DFT results

- 4H-carborundum, Au_Si center, 4H polytype, charge +1, spin 1, on the hexagonal site of Si, about Cs symmetry, nucleus: C with 3 Si at 1.87 to 1.90 Å and 1 Au at 2.09 Å, 3.45 Å from the atom with the most spin, mean of 2 alike: DD-PBE0 on HSE06 geometries (remark: the ground state is unsure) ¹³C Fermi contact term a 4.51 MHz, dipolar ¹³C hyperfine coupling constant T (A∥ = a_iso + 2T) 6.65 MHz, spin-up minus spin-down electron count in the atom's Voronoi cell 0.155 electrons
- NH2NH adsorbed on Ir(211) with a precoverage of 9.1 NH nm⁻², 1.09 nm² cell: rev-vdW-DF2 (remark: this method missed its lab check on clean surfaces; the layer rearranges into a higher form than its reference, and a lower one may exist) formation energy referenced to gas-phase NH3 and H2 1.34 eV, change in E_ads with respect to the pristine surface (positive = less strongly bound) 1.29 eV
- clean (110) surface of molybdenum, N atom (bonded to O and Co, and to 3 Mo of the surface) of intact adsorbed Co(CO)3(NO), coverage 0.89 per nm²: r2SCAN+rVV10 bond distance R(N–O) 1.36 Å, bond distance R(N–Co) 1.88 Å, shortest N–Mo_surf bond distance 2.10 Å, longest N–Mo(surf) bond length 2.18 Å, vertical offset Δz from the highest non-H atom of the pre-adsorption surface 1.5 Å
- amorphous In-Ga-Zn oxide (In:Ga:Zn = 2:3:1), In atom (bonded to 5 O; 3.24 Å from the defect) at an O vacancy holding one H (charge -1; as H on metal; the missing O was bonded to 1 In, 1 Ga and 1 Zn; nearest metals In at 1.8 Å, Zn at 2.1 Å, Ga at 2.3 Å, In at 3.2 Å and In at 3.3 Å): r2SCAN (remark: such values missed their lab check, which had only other elements; a learned potential made the glass; it may ionize in a larger cell; metals trap two of the electrons, and in HSE06 such forms are almost never as stable as charge +1; includes a lasting rearrangement of the glass) C_Q (e²qQ/h) of ¹¹⁵In 139 MHz, η (EFG) 0.88
- a-In–Ga–Zn–O with cation ratio In:Ga:Zn = 1:1:4, In atom (neighbours O at 2.02, 2.05, 2.09 and 2.12 Å; nearest metal Zn at 3.06 Å; 2.63 Å from the defect) at an O vacancy (charge +2; the missing O was bonded to 1 In, 1 Ga and 2 Zn; nearest metals Zn at 2.6 Å, In at 2.6 Å, Ga at 2.7 Å, Zn at 2.8 Å and Ga at 3.2 Å): HSE06 ΔSCF on r2SCAN geometries (remark: not checked against measurements; a learned potential made the glass; without the cell's charged background, about 0.2 eV higher per unit of positive charge) In 3d BE shift vs. mean In BE of the defect-free film 0.72 eV
- wurtzite AlN [P63mc], Pt on Al's site, net spin 2 μB at charge +1 and 3 μB at charge 0: DD-r2SCAN generalized coordinate change ΔQ, charge states +1/0 2.89 amu^½ Å, ΔR_max between charge states +1 and 0 0.25 Å
- monoclinic HfO2(-111) fluorinated to 18.3 F atoms/nm², surface Hf atom (bonded to 3 O and 4 F, and to O of the adsorbate; 2.1 Å below the adsorbate-free surface's top heavy atom) beside intact adsorbed EtCOOH, coverage 0.76 per nm²: PBEsol ΔSCF on r2SCAN+rVV10 geometries (remark: its lab check passed, but had no case like this; the surface is metastable, as it has a lower form; a bond of the surface opens; less sure for a transition metal in a compound) Hf 4f7/2 binding energy shift relative to the substrate peak 1.01 eV
- hydroxylated (001) face of anatase-phase TiO2 bearing 4.7 terminal OH groups per square nanometer, N atom (in C11H24HfN3; bonded to 2 C and Hf; N-C 1.44 to 1.45 Å, N-Hf 2.01 Å) of reacted HfCp(NMe2)3 (turned into C11H24HfN3 (with H from the slab, on O)), coverage 0.78 per nm²: r2SCAN ΔSCF on r2SCAN+rVV10 geometries (remark: not checked against measurements; the real surface's full reconstruction is left out; other products may be lower) core-level shift of N 1s, referenced to N bonded to 2 C and Hf in isolated HfCp(NMe2)3, mean of 3 such atoms -0.17 eV, ground-state (initial-state) contribution to the N 1s binding-energy shift relative to N bonded to 2 C and Hf in gaseous HfCp(NMe2)3, averaged over 3 such atoms 0.88 eV, final-state (screening) part of the N 1s shift relative to N bonded to 2 C and Hf in gaseous HfCp(NMe2)3, a mean over 3 such atoms -1.05 eV